{"formula": "F-for-O substitution in amorphous Ga-Zn oxide with 2 Ga to every 1 Zn", "case": "on a threefold-coordinated O site with Ga (1.82, 1.84 Å) and Zn (1.95 Å) neighbors in the pristine host", "xc": "HSE06 (relaxed in HSE06)", "remark": "a learned potential made the glass; not checked against measurements; one site in one model; includes a lasting rearrangement of the glass", "transition level below conduction band (+1/-1) [eV]": -0.35}
{"formula": "nitrogen incorporated in place of oxygen in a low-density amorphous InGaZnO4 network (mass density 5.24 g/cm³)", "case": "O site originally coordinated by Ga (1.83 Å), Zn (1.98 Å) and In (2.05 Å)", "xc": "r²SCAN", "remark": "a learned potential made the glass; not checked against measurements, and a related check on crystals missed; a single hole may be bound too weakly; one site in one model", "transition level below conduction band (0/-1) [eV]": 0.59, "transition level above valence band (0/-1) [eV]": 0.75}
{"formula": "interstitial O in amorphous In-Zn-O with an In/Zn atomic ratio of 5/1", "case": "site hosting a peroxo group at defect charge 0, one O having In neighbors at 2.26 and 2.33 Å, its partner Zn at 2.06 Å and In at 2.29 and 2.36 Å", "xc": "HISS", "remark": "a learned potential made the glass; not checked against measurements, and a related check on crystals missed; a single hole may be bound too weakly; one site in one model", "transition level below conduction band (0/-1) [eV]": 0.42, "transition level below conduction band (-1/-2) [eV]": 1.31, "transition level above valence band (0/-1) [eV]": 2.22, "transition level above valence band (-1/-2) [eV]": 1.33}
{"formula": "V_N–C_B pair in isolated 1L h-BN", "xc": "r2SCAN+rVV10", "remark": "the conduction band edge is a weakly bound state; an unsure charge correction; such values missed their lab check", "transition level below conduction band (-1/-2) [eV]": -0.42}